At the r2SCAN level, RuCo intermetallic (space group Cmmm, orthorhombic) shows a magnetic moment of 1.58 μB per atom.

When unstrained MnRh2Ge (L2_1 Heusler, Fm-3m) is measured, the saturation moment per atom is 1.16 μB. According to PBEsol, manganese rhodium germanide (MnRh2Ge) (space group Fm-3m, cubic) (lattice parameters set to MnCo2Ge values) has a magnetic moment of 1.10 μB per atom.

At the PBE+U level, As1 Li1 Mn1 O5 (space group P-1, triclinic) shows a magnetic moment of 0.38 μB per atom.

According to PBEsol, MgCu3O4 (space group P-43m) has a magnetic moment of 0.28 μB per atom.

According to PBEsol+U, Hf2ZrVO8 (space group Cmmm) (-3.6% biaxial strain in the (001) plane, other dimensions held) has a magnetic moment of 0.08 μB per atom.

At the PBEsol level, V2CN (space group P-3m1) (-1% uniaxial strain along [0001]) shows a magnetic moment of 0.12 μB per atom.

According to PBE+D3(BJ), ordered CrS0.5Se0.5 (space group P4mm, tetragonal) has a magnetic moment of 0.17 μB per atom.

At the SCAN level, lutetium vanadium oxide (LuVO3) (space group Pm-3m, cubic) (remark: doubtful) shows a magnetic moment of 0.40 μB per atom.

According to LDA, MnPtAs (space group F-43m) has a magnetic moment of 1.34 μB per atom.

At the WC level, barium lanthanum ruthenium oxide (Ba2LaRuO6) (space group R-3, rhombohedral) shows a magnetic moment of 0.30 μB per atom.

According to PW91, VO2(R) has a magnetic moment of 0.33 μB per atom.

According to r2SCAN, strontium hafnium iron oxide (Sr2HfFeO6) (space group Fm-3m, cubic) ((001) biaxial strain, ε = +0.8%) (remark: doubtful) has a magnetic moment of 0.27 μB per atom.